triclinic Na4W5S20 (No. 1) by HSE → calculated smallest direct gap 2.28 eV, calculated band-gap energy (incl. SOC) 2.11 eV
monoclinic Li8Ge2TeSe7 (No. 11) by HSE → calculated energy gap 2.34 eV
La3Os4Ir2 (P-3m1), (10-11) surface by r2SCAN+rVV10 → surface formation energy 1.79 J/m²
orthorhombic Hf3Ir2CuInSb2 (No. 44) by r²SCAN → calculated V(dE_g/dV) -0.75 eV, pressure derivative of the band gap 5.3 meV per GPa, calculated dE_g^dir/d ln V -1.65 eV
cubic Ge53Te (No. 216), (100) surface by r²SCAN → surface formation energy 1.06 J/m²
orthorhombic Na2CdTe2 (No. 36) by HSE → calculated smallest direct gap 1.97 eV
BaO (P4/nmm) by r²SCAN → average volume per atom 20.5 Å3/atom
alpha-disodium molybdate by G₀W₀@r2SCAN → calculated minimum direct gap minus fundamental gap from G0W0, excluding exciton binding 0.02 eV